| compound | case | method | remark | host-band free-carrier density normalised to the dopant density |
|---|---|---|---|---|
| Si (Fd-3m) with N on 1.56% of the Si sites (7.7×10²⁰ cm⁻³) | periodic array of neutral dopants, at the undoped r2SCAN lattice, site symmetry 3m, no spin-orbit coupling | LAK on r²SCAN geometries | not checked against measurements; another form is close in energy, and other methods may prefer it; one dopant per cell can't show mixed charge states | 0.00 |